Simulation summary

[DFT (PBEsol)] orthorhombic Sc8AsPS4 (Amm2): ΔEf = -1.62 eV atom⁻¹
[TM] trigonal Cu9CoSb2 (P-3m1) (remark: doubtful: it includes the strain energy of another functional's geometry): ΔEf = 0.12 eV atom⁻¹